Zr6C2N (P-31m)
functional: SevenNet-0 (machine-learned potential)
lowest optical phonon at the zone centre (negative if imaginary): 146.0 cm⁻¹

Au2InSn (Pm), ordered, space group Pm, 100% unlike pairs
functional: r²SCAN
remark: doubtful
energy relative to the R3m order: 13.83 meV/atom

MnC2N2S2 (C2/m), collinear up-up-down state
functional: rev-vdW-DF2
magnetic moment: 0.24 μB/atom

PtNb2Se6 (C2/m), biaxially strained by +1.6% in the (010) plane
functional: GFN1-xTB (tight binding)
computed band gap: 0.00 eV

Co2Ag2Ni (I4mm)
functional: GGA-PBEsol
density: 10.06 g/cm³
mean distance to the nearest neighbour: 2.507 Å
lattice constant a: 2.678 Å
lattice constant c: 18.05 Å
mean distance from the Ni site to its 13 nearest neighbours: 2.625 Å

Al3Mo2Cu (P4/mmm), keeping the Ti3Mo2Cu lattice
functional: GGA-PBEsol
remark: doubtful
elastic constant C11: 38.29 GPa
elastic constant C12: 105.0 GPa
elastic constant C13: 170.4 GPa

CrGaF6 (R-3)
functional: MN15
magnetic moment: 0.38 μB/atom

Sn7Si (Cm)
functional: r²SCAN
volume: 33.1 Å³/atom

MnB2 (P6/mmm)
functional: GGA-PBEsol
lattice constant a: 2.991 Å
lattice constant c: 2.896 Å
density: 5.667 g/cm³
mean distance to the nearest neighbour: 1.902 Å
experiment: a = 3.009, c = 3.039 Å, density 5.3 g/cm³

NiSiP2 (P-4m2)
functional: MACE-MPA-0 (machine-learned potential)
bulk modulus: 77 GPa

NbW3Se6Te2 (P3m1)
functional: rev-vdW-DF2
formation energy: -0.49 eV/atom

Fe4Pt5Ni (P4/mmm), external pressure of 1.5 GPa
functional: GGA-PBEsol
density of states within about 0.2 eV of the Fermi level: 0.887 states/eV per atom
spin polarisation near the Fermi level: -27.65 %
largest spin moment on one atom: 2.838 μB

Mg2Pb2SnSe5 (I4/mmm)
functional: PET-OMAD-S (machine-learned potential)
bulk modulus: 49 GPa

Hf4MoIr3 (I4/mmm)
functional: r²SCAN
density of states within about 0.2 eV of the Fermi level: 0.336 states/eV per atom

TaPd2Au (I4/mmm)
functional: LDA
density of states within about 0.2 eV of the Fermi level: 0.608 states/eV per atom
mean Fermi velocity: 3.475 10⁵ m/s

S (C2221)
functional: r²SCAN+D3(BJ)
remark: doubtful: it relaxed to a cell whose proportions differ from the given one's by over 8%
hole mass (harmonic mean over directions): 0.869 m_e
shear modulus (Hill average): 7.28 GPa
Young's modulus (Hill average): 18.01 GPa
Poisson's ratio (Hill average): 0.237
experiment: S (Fddd): Young's modulus 19.4 GPa; S (amorphous, glassy): shear modulus 2.1 GPa (273 K), Poisson's ratio 0.379 (273 K)

MgV2O4 (I41/amd)
functional: PBEsol+SOC
magnetic moment: 0.00 μB/atom

TaW5Mo (Fmm2)
functional: r²SCAN
longest distance from Ta to its first shell of neighbours: 2.809 Å

ZrCo5 (P6/mmm)
functional: WC
remark: doubtful: it includes the strain energy of another functional's geometry
energy relative to the F-43m structure: 37.47 meV/atom

CsLiGeF6 (P312)
functional: PET-MAD-S 1.6 (machine-learned potential)
shear modulus (Hill average): 13.73 GPa
Young's modulus (Hill average): 35.64 GPa
elastic constant C11: 46.32 GPa
elastic constant C12: 18.76 GPa
elastic constant C13: 19.17 GPa
elastic constant C33: 59.62 GPa

SnGe4SiN8 (I-4)
functional: GGA-PBEsol
shear modulus (Hill average): 87.61 GPa
Young's modulus (Hill average): 227.2 GPa
elastic constant C11: 252.2 GPa
elastic constant C12: 156.8 GPa
elastic constant C13: 151.8 GPa

BaLuCuFeO5 (P4mm)
functional: MS-PBEl
remark: not the ground state
density of states within about 0.2 eV of the Fermi level: 0.126 states/eV per atom
spin polarisation near the Fermi level: 15.35 %
largest spin moment on one atom: 3.964 μB

SrAuBi (I41md)
functional: r²SCAN+SOC
density of states within about 0.2 eV of the Fermi level: 0.342 states/eV per atom

ScFe2AlO6 (P4/mmm)
functional: HSEsol
largest spin moment on one atom: 3.890 μB